Within HSE06, the Be–B complex (Be$_{\mathrm{B}}$–B$_{\mathrm{N}}$) in h-BN (P6$_{3}$/mmc, #194) (at the measured lattice, charge 0, spin 1/2, about Cs symmetry, nucleus: N with 3 B at 1.45 to 1.47 Å, 2.51 Å from the atom with the most spin, mean of 2 alike) is found to have a principal ¹⁴N hyperfine value (smallest in size) of -0.85 MHz, a principal ¹⁴N hyperfine value (middle in size) of -1.07 MHz, a principal ¹⁴N hyperfine value (largest in size) of 2.07 MHz and a core-polarization part of the isotropic ¹⁴N hyperfine coupling of -0.76 MHz.